Calculations on NaRhSe2 (No. 166) with DFT-PBEsol yield a hole mass (harmonic mean over directions) of 1.494 m_e, a shear modulus (Hill average) of 27.87 GPa, a Young's modulus (Hill average) of 72.02 GPa, an elastic constant C11 of 130.3 GPa and an elastic constant C12 of 45.11 GPa.